Calculated properties

Task: estimate the rev-vdW-DF2 result for TiNbGe (Ima2, No. 46).
Answer: density of states within about 0.2 eV of the Fermi level 0.644 states/eV per atom

Q: What does OFR2 give for Y2NiN2 (I4/mmm)?
A: The density of states within about 0.2 eV of the Fermi level is 0.223 states/eV per atom.